Simulation summary

| crystal | system | method | remark | result |
|---|---|---|---|---|
| a-Ga2O3 | Ga atom (bonded to 4 O; to 5 O without the defect; 2.61 Å from the defect) at an O vacancy (charge +2; the missing O was bonded to 3 Ga; nearest metals Ga at 2.6 Å, Ga at 2.8 Å, Ga at 2.8 Å, Ga at 3.0 Å and Ga at 3.2 Å) | HSE06 on r2SCAN geometries | such values missed their lab check; a learned potential made the glass | ⁷¹Ga C_Q 12.5 MHz |
| amorphous In-Ga-Zn oxide (In:Ga:Zn = 2:1:1) | Ga atom (bonded to 4 O; 3.95 Å from the defect) at an O vacancy (charge 0; the missing O was bonded to 2 In and 2 Zn; nearest metals Zn at 1.6 Å, In at 1.9 Å, In at 2.2 Å, Zn at 2.4 Å and In at 3.5 Å) | r2SCAN meta-GGA | such values missed their lab check; a learned potential made the glass; the sign means little, as η is near 1 | ⁷¹Ga C_Q 17.6 MHz; asymmetry parameter η of the electric field gradient tensor 0.94 |
| amorphous InGaZnO4 generated with a cooling rate of 3 K/ps | Ga atom (bonded to 4 O; 2.78 Å from the defect) at an O vacancy holding one H (charge -1; as H on metal; the missing O was bonded to 1 In, 1 Ga and 1 Zn; nearest metals In at 1.7 Å, Ga at 1.8 Å, Zn at 2.1 Å, Zn at 2.8 Å and Ga at 3.1 Å) | LAK on r2SCAN geometries | such values missed their lab check; a learned potential made the glass; metals trap two of the electrons, and in HSE06 such forms are almost never as stable as charge +1 | ⁷¹Ga C_Q 31.8 MHz |
| a-In–Ga–Zn–O with cation ratio In:Ga:Zn = 1:2:1 | Ga atom (bonded to 5 O at 1.90 to 2.01 Å), undefected host, quenched structure no. 1 | LAK on r2SCAN geometries | such values missed their lab check; a learned potential made the glass | ⁷¹Ga C_Q 14.6 MHz |